Formula, Space group, System, experiment, Functional, Remark, Result
monoclinic Co4Fe3Ni5, P2/m, -, -, MEAM (force field), -, GH 89.88 GPa; modulus of elasticity (Hill average) 235.0 GPa; Poisson's ratio from the Hill-averaged bulk and shear moduli 0.307; isotropic aggregate VP 6.141 km/s; polycrystalline transverse sound velocity 3.240 km/s; ΘD (elastic) 481.2 K
orthorhombic CCuFe, Fdd2, -, -, DFT-PBE, -, V/N 9.4 Å³/atom
ZnIn2O4, Pnma, -, -, DFT (LDA), -, calculated E_gap 0.64 eV
monoclinic HfN5Ti3V, Cm, "+2% biaxial strain in the (100) plane, other dimensions held", -, DFT-r2SCAN, -, N(E) within ~0.2 eV of EF 0.369 states/eV per atom; E_strain 15.03 meV atom⁻¹; mean in-plane stress (negative in compression) 12.19 GPa
Na3Hg, I4/mmm, on the lattice of Ce3Hg, -, DFT-PBEsol, -, N(E) within ~0.2 eV of EF 0.406 states/eV per atom; Fermi-surface average of vF 7.836 10⁵ m/s
orthorhombic BaO6Ru2Sr, Amm2, +2.4% biaxial strain in the (001) plane, -, DFT-PBE, -, N(E) within ~0.2 eV of EF 0.636 states/eV per atom
orthorhombic ordered Ge0.4Si0.6, Imm2, -, -, LAK, doubtful: it includes the strain energy of another functional's geometry, E_form 0.04 eV per atom
monoclinic C2Li3NaO6, C2/m, -, -, DFT-PBE, doubtful, hole effective mass (harmonic mean over directions) 2.715 m0
Sc2AlN3, I4/mmm, +3% uniaxial strain along [110], -, GW (G0W0 from PBEsol), -, calculated Eg^dir 1.556 eV
rutile (O2Ti), -, +2.25% shear strain between [100] and [001], "unstrained O2Ti (anatase, I41/amd): hole mass 0.8 m_e (298 K)", GFN1-xTB (tight binding), -, hole effective mass (harmonic mean over directions) 0.857 m0; E_strain 1.498 meV atom⁻¹; shear stress 2.303 GPa
cubic La2Mn2O7, Fd-3m, -, -, DFT-PBEsol, -, V/N 12.0 Å³/atom
yavapaiite-type BaMoO8P2, -, +1.6% biaxial strain in the (001) plane, -, DFT (LDA), -, calculated E_gap 0.00 eV